First-principles data

Calculations on LiNbO3-type zinc tin trioxide [R3c, no. 161] ((11-20) biaxial strain, ε∥ = +1.5%, ε⊥ = 0) with BEEF-vdW (remark: doubtful) yield a harmonic mean of the directional hole effective masses of 2.897 mₑ.

Calculations on CH4N2S [P21212] with r²SCAN+D3(BJ) (remark: doubtful) yield a harmonic mean of the directional hole effective masses of 1.770 mₑ.

Calculations on RbBaCl3 [R-3, no. 148] (same cell size and shape as RbPbCl3) with r2SCAN (remark: doubtful) yield a harmonic mean of the directional hole effective masses of 3.898 mₑ.

Calculations on Hf2ZrSiO8 [P-42m, no. 111] with LDA (remark: doubtful) yield a harmonic mean of the directional hole effective masses of 2.748 mₑ.

Calculations on Rb2SeCl4Br2 [I4/mmm, no. 139] with optPBE-vdW yield a harmonic mean of the directional hole effective masses of 1.778 mₑ.

With TASK, we obtain for CaScAgTe3 [Cmcm] a harmonic mean of the directional hole effective masses of 0.324 mₑ.

With r²SCAN+rVV10, we obtain for LaMnSbO6 [P312] a harmonic mean of the directional hole effective masses of 2.769 mₑ, a polycrystalline shear modulus in the Voigt-Reuss-Hill approximation of 61.17 GPa, a VRH Young's modulus of 162.2 GPa, a C11 of 278.3 GPa, a C12 of 135.3 GPa and a C13 of 104.2 GPa.

Calculations on Cs2Au2SeS5 [C2, no. 5] with PBEsol yield a harmonic mean of the directional hole effective masses of 0.956 mₑ.

With LDA+U, we obtain for C6H14Fe2N4O4S2 [P-1, no. 2] (remark: doubtful) a harmonic mean of the directional hole effective masses of 4.870 mₑ.

With GLLB-SC, we obtain for C4H4I2HgN2 [C2/c, no. 15] (same cell size and shape as C4H4Br2HgN2) a harmonic mean of the directional hole effective masses of 0.459 mₑ.

With r2SCAN, we obtain for ScBiO3 [P-3m1, no. 164] a harmonic mean of the directional hole effective masses of 1.021 mₑ.

Calculations on cubic SrSnO3 [Pm-3m] (-1.5% biaxial strain in the (111) plane) with LDA (VWN) (remark: doubtful) yield a harmonic mean of the directional hole effective masses of 0.998 mₑ.

Calculations on Nb2Co2SiGe [P-4m2, no. 115] (under uniaxial strain of -2.4% in the [001] direction) with r2SCAN yield a harmonic mean of the directional hole effective masses of 0.579 mₑ, an E(ε) − E(0) of 8.198 meV per atom and a σ (uniaxial, tension positive) of -7.455 GPa.

Calculations on SnPtS4 [P2/m, no. 10] with SCAN yield a harmonic mean of the directional hole effective masses of 0.816 mₑ.

Calculations on Rb2AuBr7 [I4/mmm, no. 139] with PBEsol yield a harmonic mean of the directional hole effective masses of 0.331 mₑ.

Calculations on SnCl3Br [Pmn21, no. 31] (under 1 GPa pressure) with LDA yield a harmonic mean of the directional hole effective masses of 1.777 mₑ.